Simulation summary

Task: estimate the PET-OMAD-S (machine-learned potential) result for TiRuIrGa (F-43m).
Answer: formation energy from the elements -0.8 eV atom⁻¹

Q: What does DFT (r2SCAN) give for LiAg3Sr4As4 (I-42m)?
A: The volume per atom is 24 A^3/atom.

Task: estimate the DD-PBE0 result for LaFBrI (R3m).
Answer: calculated band gap Eg 4.9 eV

Q: What does PBEsol+D3(BJ) give for ordered Ba0.75Sr0.25C2 (C2)?
A: The calculated band gap Eg is 2.1 eV.